First-principles data

With a photodiode's simulation (drift-diffusion, with G0W0's gap and AMSET on r2SCAN's bands), we obtain for CdBiO<sub>3</sub> (R3) (wavelength: 430, thickness: 400, diameter: 20, bias: 0.8, gap: G0W0, bands: semilocal) a bandwidth (BW) as a photodiode of 9.97 GHz, a quantum efficiency η at λ = 430 nm of 97 %, a bandwidth × quantum efficiency of 9.63 GHz and a saturation current density J<sub>sat</sub> of 3470.4 A/cm².
With a photodiode's simulation (drift-diffusion, with HSE06's gap and AMSET on r2SCAN's bands), we obtain for LuYGaSbO7 (Imma) (wavelength: 248, thickness: 2000, diameter: 50, bias: 3, gap: HSE06, bands: semilocal) a bandwidth (BW) as a photodiode of 2.92 GHz, a quantum efficiency η at λ = 248 nm of 96 %, a bandwidth × quantum efficiency of 2.79 GHz and a saturation current density J<sub>sat</sub> of 742.1 A/cm².
Calculations on orthorhombic LaInO3 (Pnma) (wavelength: 193, thickness: 2000, diameter: 50, bias: 3, gap: HSE06, bands: semilocal) with a photodiode's simulation (drift-diffusion, with HSE06's gap and AMSET on r2SCAN's bands) yield a bandwidth (BW) as a photodiode of 3.33 GHz, a quantum efficiency η at λ = 193 nm of 100 %, a bandwidth × quantum efficiency of 3.33 GHz and a saturation current density J<sub>sat</sub> of 484.8 A/cm².
Calculations on Sn<sub>6</sub>ZnMg<sub>5</sub>Sb<sub>12</sub> (I-4) with a photodiode's simulation (drift-diffusion, with HSE06's gap and carriers and r2SCAN's spectrum) yield a bandwidth (BW) as a photodiode of 21.13 GHz, a bandwidth × quantum efficiency of 21.13 GHz, a saturation current density J<sub>sat</sub> of 974.4 A/cm² and a quantum efficiency η at λ = 850 nm of 100 %.
With a photodiode's simulation (drift-diffusion, with HSE06's gap and AMSET on r2SCAN's bands), we obtain for Ca2ScIn2GaO8 (C2/m) a bandwidth (BW) as a photodiode of 7.67 GHz, a bandwidth × quantum efficiency of 7.67 GHz, a saturation current density J<sub>sat</sub> of 659.7 A/cm² and a quantum efficiency η at λ = 193 nm of 100 %.
With a photodiode's simulation (drift-diffusion from r2SCAN+rVV10 and HSE06, with an input set by hand), we obtain for chalcopyrite MgGeAs<sub>2</sub> (wavelength: 670, thickness: 2500, diameter: 30, bias: 5, gap: HSE06, bands: semilocal, shift: 0.11) (remark: with an input set by hand) a bandwidth (BW) as a photodiode of 22.32 GHz, a quantum efficiency η at λ = 670 nm of 92 %, a bandwidth × quantum efficiency of 20.58 GHz and a saturation current density J<sub>sat</sub> of 3985.1 A/cm².
Calculations on Ga<sub>3</sub>GeSbAs<sub>2</sub> (Imm2) (wavelength: 850, thickness: 800, diameter: 10, bias: 2.8, gap: HSE06, bands: hse06) with a photodiode's simulation (drift-diffusion, with HSE06's gap and carriers and r2SCAN+rVV10's spectrum) yield a bandwidth (BW) as a photodiode of 109.24 GHz, a quantum efficiency η at λ = 850 nm of 94 %, a bandwidth × quantum efficiency of 103.01 GHz and a saturation current density J<sub>sat</sub> of 41179.8 A/cm².
With a photodiode's simulation (drift-diffusion, with HSE06's gap and AMSET on r2SCAN's bands), we obtain for Cd<sub>2</sub>TeO<sub>5</sub> (C2/c) (wavelength: 355, thickness: 2000, diameter: 80, bias: 5, gap: HSE06, bands: semilocal) a bandwidth (BW) as a photodiode of 4.07 GHz, a quantum efficiency η at λ = 355 nm of 100 %, a bandwidth × quantum efficiency of 4.07 GHz and a saturation current density J<sub>sat</sub> of 444.8 A/cm².
With a photodiode's simulation (drift-diffusion, with HSE06's gap and carriers and r2SCAN's spectrum), we obtain for ZnGa6SiAs8 (F-43m) (wavelength: 850, thickness: 600, diameter: 5, bias: 1.2, gap: HSE06, bands: hse06) a bandwidth (BW) as a photodiode of 62.44 GHz, a quantum efficiency η at λ = 850 nm of 54 %, a bandwidth × quantum efficiency of 33.99 GHz and a saturation current density J<sub>sat</sub> of 16967.6 A/cm².
With a photodiode's simulation (drift-diffusion, with HSE06's gap and AMSET on r2SCAN's bands), we obtain for InSiSe<sub>3</sub> (P-31m) (wavelength: 470, thickness: 400, diameter: 20, bias: 0.8, gap: HSE06, bands: semilocal) a bandwidth (BW) as a photodiode of 28.34 GHz, a quantum efficiency η at λ = 470 nm of 100 %, a bandwidth × quantum efficiency of 28.33 GHz and a saturation current density J<sub>sat</sub> of 5983.6 A/cm².
Calculations on BeZnO<sub>2</sub> (I-42d) (wavelength: 193, thickness: 1200, diameter: 40, bias: 3, gap: HSE06, bands: semilocal) with a photodiode's simulation (drift-diffusion, with HSE06's gap and AMSET on r2SCAN's bands) yield a bandwidth (BW) as a photodiode of 20.20 GHz, a quantum efficiency η at λ = 193 nm of 100 %, a bandwidth × quantum efficiency of 20.20 GHz and a saturation current density J<sub>sat</sub> of 2003.4 A/cm².
Calculations on Bi2SnS4 (R-3m) (wavelength: 940, thickness: 800, diameter: 10, bias: 2.8, gap: HSE06, bands: hse06) with a photodiode's simulation (drift-diffusion, with HSE06's gap and carriers and r2SCAN+rVV10's spectrum) yield a bandwidth (BW) as a photodiode of 9.38 GHz, a quantum efficiency η at λ = 940 nm of 97 %, a bandwidth × quantum efficiency of 9.06 GHz and a saturation current density J<sub>sat</sub> of 12769.2 A/cm².
Calculations on GaCdAsS (Pmn2<sub>1</sub>) (wavelength: 530, thickness: 600, diameter: 10, bias: 0.5, gap: HSE06, bands: semilocal) with a photodiode's simulation (drift-diffusion, with HSE06's gap and AMSET on r2SCAN's bands) yield a bandwidth (BW) as a photodiode of 76.37 GHz, a quantum efficiency η at λ = 530 nm of 95 %, a bandwidth × quantum efficiency of 72.90 GHz and a saturation current density J<sub>sat</sub> of 11006.9 A/cm².
With a photodiode's simulation (drift-diffusion, with HSE06's gap and AMSET on r2SCAN's bands), we obtain for chernovite-(Y) (YAsO<sub>4</sub>) (wavelength: 193, thickness: 1000, diameter: 30, bias: 2, gap: HSE06, bands: semilocal) a bandwidth (BW) as a photodiode of 1.48 GHz, a quantum efficiency η at λ = 193 nm of 1 %, a bandwidth × quantum efficiency of 0.02 GHz and a saturation current density J<sub>sat</sub> of 606.5 A/cm².
With a photodiode's simulation (drift-diffusion, with HSE06's gap and AMSET on r2SCAN's bands), we obtain for ordered Cd<sub>0.5</sub>Zn<sub>0.5</sub>Ge<sub>0.5</sub>Si<sub>0.5</sub>As<sub>2</sub> (I-4) (wavelength: 630, thickness: 500, diameter: 5, bias: 0, gap: HSE06, bands: semilocal) a bandwidth (BW) as a photodiode of 135.26 GHz, a quantum efficiency η at λ = 630 nm of 99 %, a bandwidth × quantum efficiency of 133.41 GHz and a saturation current density J<sub>sat</sub> of 20460.7 A/cm².
Calculations on MgAl2SnAs4 (I-4) (wavelength: 670, thickness: 2500, diameter: 30, bias: 5, gap: HSE06, bands: semilocal) with a photodiode's simulation (drift-diffusion, with HSE06's gap and AMSET on r2SCAN's bands) yield a bandwidth (BW) as a photodiode of 17.62 GHz, a quantum efficiency η at λ = 670 nm of 100 %, a bandwidth × quantum efficiency of 17.62 GHz and a saturation current density J<sub>sat</sub> of 1549.7 A/cm².
With a photodiode's simulation (drift-diffusion from r2SCAN and HSE06, with an input set by hand), we obtain for chalcopyrite ZnGeAs2 (I-42d) (wavelength: 630, thickness: 500, diameter: 5, bias: 0, gap: HSE06, bands: semilocal, shift: 0.16) (remark: with an input set by hand) a bandwidth (BW) as a photodiode of 152.91 GHz, a quantum efficiency η at λ = 630 nm of 93 %, a bandwidth × quantum efficiency of 142.00 GHz and a saturation current density J<sub>sat</sub> of 28118.9 A/cm².
With a photodiode's simulation (drift-diffusion, with HSE06's gap and AMSET on r2SCAN's bands), we obtain for rhombohedral Al<sub>4</sub>C<sub>3</sub> (wavelength: 250, thickness: 2000, diameter: 50, bias: 3, gap: HSE06, bands: semilocal) a bandwidth (BW) as a photodiode of 11.48 GHz, a quantum efficiency η at λ = 250 nm of 100 %, a bandwidth × quantum efficiency of 11.48 GHz and a saturation current density J<sub>sat</sub> of 772.1 A/cm².
With a photodiode's simulation (drift-diffusion, with HSE06's gap and AMSET on r2SCAN's bands), we obtain for Hf3ON3Cl (R-3m) (wavelength: 248, thickness: 2000, diameter: 50, bias: 3, gap: HSE06, bands: semilocal) a bandwidth (BW) as a photodiode of 2.43 GHz, a quantum efficiency η at λ = 248 nm of 100 %, a bandwidth × quantum efficiency of 2.43 GHz and a saturation current density J<sub>sat</sub> of 271.3 A/cm².
With a photodiode's simulation (drift-diffusion, with HSE06's gap and AMSET on r2SCAN's bands), we obtain for ZnGeSe<sub>3</sub> (C222<sub>1</sub>) (wavelength: 470, thickness: 500, diameter: 20, bias: 1.2, gap: HSE06, bands: semilocal) a bandwidth (BW) as a photodiode of 22.17 GHz, a quantum efficiency η at λ = 470 nm of 89 %, a bandwidth × quantum efficiency of 19.77 GHz and a saturation current density J<sub>sat</sub> of 4648.7 A/cm².
With a photodiode's simulation (drift-diffusion, with HSE06's gap and AMSET on r2SCAN's bands), we obtain for InZn<sub>2</sub>NaTe<sub>4</sub> (Pmn2<sub>1</sub>) (wavelength: 470, thickness: 400, diameter: 20, bias: 0.8, gap: HSE06, bands: semilocal) a bandwidth (BW) as a photodiode of 32.65 GHz, a quantum efficiency η at λ = 470 nm of 99 %, a bandwidth × quantum efficiency of 32.45 GHz and a saturation current density J<sub>sat</sub> of 5695.7 A/cm².
Calculations on ordered Hg<sub>0.5</sub>Cd<sub>0.5</sub>CO<sub>3</sub> (R-3) (wavelength: 248, thickness: 2000, diameter: 50, bias: 3, gap: HSE06, bands: semilocal) with a photodiode's simulation (drift-diffusion, with HSE06's gap and AMSET on r2SCAN's bands) yield a bandwidth (BW) as a photodiode of 0.56 GHz, a quantum efficiency η at λ = 248 nm of 100 %, a bandwidth × quantum efficiency of 0.56 GHz and a saturation current density J<sub>sat</sub> of 46.7 A/cm².
With a photodiode's simulation (drift-diffusion, with HSE06's gap and AMSET on r2SCAN's bands), we obtain for YSbO<sub>4</sub> (P-1) (wavelength: 193, thickness: 1000, diameter: 30, bias: 2, gap: HSE06, bands: semilocal) a bandwidth (BW) as a photodiode of 10.06 GHz, a quantum efficiency η at λ = 193 nm of 100 %, a bandwidth × quantum efficiency of 10.06 GHz and a saturation current density J<sub>sat</sub> of 1508.2 A/cm².
With a photodiode's simulation (drift-diffusion, with HSE06's gap and AMSET on r2SCAN's bands), we obtain for SrGe2O5 (P-1) (wavelength: 193, thickness: 2000, diameter: 80, bias: 5, gap: HSE06, bands: semilocal) a bandwidth (BW) as a photodiode of 6.01 GHz, a quantum efficiency η at λ = 193 nm of 100 %, a bandwidth × quantum efficiency of 6.01 GHz and a saturation current density J<sub>sat</sub> of 525.1 A/cm².